We ran LDA on Al1 Ga1 O8 Sb2 in Cm (remark: doubtful: it includes the strain energy of another functional's geometry) and found that its energy of mixing ΔE_mix (reference states: GaSbO4 and AlSbO4, both in space group C2/m) is 3.462 meV atom⁻¹.